Task: estimate the PET-MAD-S 1.6 (machine-learned potential) result for a sheet of Re2Se3S (-0.75% biaxial strain in its plane).
Answer: E_strained − E_unstrained 1.600 meV/atom and mean normal membrane stress (tension positive) -1.079 N/m

Task: estimate the rigid-ion Morse (force field) result for BaSrTiSnO6 (F-43m) (remark: without LO-TO splitting).
Answer: highest-frequency Γ mode without LO–TO splitting 833 cm^-1